Computed values

crystal	case	theory	remark	result
amorphous SiO$_2$ slab with an areal density of 4.1 OH per nm²	etch step (*O)2Si(OH)2 + HF(g) → (*O)2SiF(OH) + H2O(g) (HF replacing OH, with a neighbouring group of the surface as the proton's relay), Si site with initial Si–O bond lengths of 1.60, 1.63, 1.64 and 1.64 Å, cell area 1.45 nm²	r2SCAN+rVV10	this method missed its lab check on barriers; one patch of a glass that a learned potential made; one site of one small amorphous model; the surface is metastable, as it has a lower form	E(TS) − E(adsorbed state) 0.84 eV; energy of the transition state relative to the isolated reactants 0.06 eV; reverse barrier from the adsorbed products 0.46 eV
Si(111) capped by a monolayer of F, one on each topmost Si	etch step (*Si)SiF3 → *SiF + SiF2(g) (SiF2 leaving; once the site has reacted with 2 F2), 1.15 nm² surface cell	r2SCAN+rVV10	this method missed its lab check on barriers; an adsorbed atom starts beneath the surface; the saddle may be that of another motion	ΔE‡ 1.90 eV; reverse barrier from the adsorbed products 0.29 eV; overall barrier including desorption (largest rise from any state to a later one) 2.04 eV